Simulation summary

formula & system & functional & remark & E(+2/+1) − EV, with EV of amorphous InGaZnO4 [eV] \\
\hline
an O vacancy with added N near the interface of amorphous SiO2 on amorphous InGaZnO4 (model 2) & 0.5 Å into the amorphous InGaZnO4 from interface 2 & r²SCAN & one site in one model; a metastable level in HSE06; the glass itself may hold the carrier; includes a wider rearrangement of the stack; the same calculation in HSE06 missed its lab check & 0.58 \\